DFT results

1. La2Au6Tl (space group P-3m1, No. 164): optB88-vdW formation energy -0.50 eV per atom
2. Mn6Bi2P (space group P-62m, No. 189): PBEsol+DMFT largest lasting moment of a d shell in the paramagnet 3.546 μB, largest instantaneous moment of a d shell 3.681 μB
3. BeMnO2 (space group I-42d, No. 122), on the lattice of BeMgO2: PBEsol (remark: doubtful) theoretical band gap 0.49 eV
4. Ca2LuSbO6 (space group C2/m, No. 12): HSE06 theoretical smallest direct gap 5.598 eV, median energy of the optical transitions 10.79 eV
5. γ-WO3, +1.5% biaxial strain in the (010) plane, other dimensions held: HSE06 theoretical smallest direct gap 2.486 eV [observed: unstrained WO3 (P21/c): smallest direct gap 3.5 eV (direct optical gap, photoelectrochemical)]
6. C7H3IN4 (space group P21), at 4.5 GPa: LDA (remark: doubtful) mean electron effective mass 2.88 electron masses
7. ReB3 (space group R-3m, No. 166), +1.5% biaxial strain in the (0001) plane: PBEsol density of states within about 0.2 eV of the Fermi level 0.349 states/eV per atom, energy relative to the unstrained cell 6.309 meV/atom, mean in-plane stress, positive in tension 7.278 GPa
8. TiNi2Ga (space group P4/mmm, No. 123), on the lattice of TiNi2Al: HSE06 theoretical band gap 0.00 eV
9. Ba2Zn7Al (space group P-4m2, No. 115): PBEsol formation energy -0.18 eV per atom
10. Hf2SnS2Se4 (space group P3m1), at 2 GPa: HSE06+D3 theoretical smallest direct gap 2.012 eV, hole mass (harmonic mean over directions) 0.280 m_e
11. C8H4N2Se2 (space group P21/c, No. 14): HSE06+D3 density 2.303 g/cm³, mean distance to the nearest neighbour 1.281 Å, lattice constant a 4.199 Å, lattice constant b 15.82 Å, lattice constant c 7.371 Å, β of the conventional cell 122.6 °
12. TaS2 (space group R-3m, No. 166), at 4 GPa: LDA reflectance at 589 nm 35.33 %, refractive index at 589 nm 1.592, extinction coefficient at 589 nm 1.768, refractive index at 193 nm 2.509, extinction coefficient at 193 nm 2.346
13. Au4MnGa (space group Cmmm, No. 65): PBEsol+DMFT largest lasting moment of a d shell in the paramagnet 3.830 μB, largest instantaneous moment of a d shell 3.923 μB
14. CaZrSiGeO7 (space group P1): HSE06 volume 13.0 Å³ per atom
15. Zr2InN MAX phase: LDA theoretical band gap 0.00 eV
16. VP2S6 (space group R3, No. 146): LDA theoretical band gap 0.00 eV
17. AgInTe2 (space group I-42d, No. 122), at 3 GPa: HSE06 theoretical smallest direct gap 1.138 eV [observed: AgInTe2 (I-42d) at ambient pressure: smallest direct gap 1.12 eV (300 K, absorption)]
18. Fe2Pt7 (space group P-31m, No. 162), +1% uniaxial strain along [0001]: MEAM (force field) volume 14.4 Å³ per atom
19. pyrite-type PtN2, +0.5% uniaxial strain along [001]: r2SCAN mean electron effective mass 0.56 electron masses
20. Pb3O4 (space group Pbam, No. 55): HSE06 theoretical smallest direct gap 2.644 eV, hole mass (harmonic mean over directions) 0.662 m_e
21. CaMnCl6 (space group R-3, No. 148): SCAN+rVV10 net magnetic moment 0.38 μB per atom
22. Au4InSb3 (space group Cmmm), +0.75% biaxial strain in the (010) plane: LDA density of states within about 0.2 eV of the Fermi level 0.456 states/eV per atom
23. triclinic CaGe2O5, at 12 GPa: HSE06 change in volume -7.735 %
24. SrLaSn4 (space group P2/m, No. 10): WC theoretical band gap 0.00 eV
25. ordered ZrSe1.2Te0.8 (space group P-3m1, No. 164), +1% biaxial strain in the (0001) plane: HSE12s+SOC theoretical band gap 0.00 eV
26. La3LuCo4Sn2 (space group Amm2, No. 38): PBEsol lattice constant a 3.969 Å, lattice constant b 10.02 Å, lattice constant c 10.17 Å, density 8.741 g/cm³, mean distance to the nearest neighbour 2.603 Å, shortest distance from Sn to its first shell of neighbours 2.747 Å
27. SnZn4Se5 (space group I4/mmm): PBEsol volume 20.0 Å³ per atom
28. Sm3InO (space group Pm-3m, No. 221): PBEsol density 8.230 g/cm³, mean distance to the nearest neighbour 2.651 Å, lattice constant a 4.897 Å, mean distance from the Sm site to its 2 nearest neighbours 2.448 Å
29. CS14 (space group R-3m, No. 166), at 1 GPa: rev-vdW-DF2 mean electron effective mass 0.49 electron masses
30. C26H8F4N4S2 (space group P21/c, No. 14), at 0.5 GPa: r2SCAN+D3(BJ) hole mass (harmonic mean over directions) 2.830 m_e
31. Cr2TaNbC4 (space group P2/m): PBEsol formation energy -0.24 eV per atom
32. Cd4Mg2SeTe5 (space group Cm, No. 8): revPBE0 theoretical smallest direct gap 2.556 eV